First-principles data

Formula & Symmetry & System & Functional & Surface energy [J/m^2] \\
\hline
HfNb2Mo & F-43m & (331) surface & r2SCAN & 2.35 \\
aluminum chloride (AlCl3) & C2/m & (11-2) surface plane & r2SCAN+rVV10 & 0.20 \\
AsMgPSn & Cc & (021) surface plane & r2SCAN & 0.73 \\
MoTa2 & I4/mmm & (105) surface plane & r2SCAN & 2.94 \\
Mg5O6Zn & C2/m & (10-1) surface plane & r2SCAN & 1.04 \\
GaIrNb6 & Pm-3 & (312) surface plane & r2SCAN & 2.55 \\
Si2Y3 & P4/mbm & (100) surface plane & r2SCAN & 1.29 \\
B10Ni19Y3 & C2/m & (311) surface plane, NM calculation & r2SCAN & 2.29 \\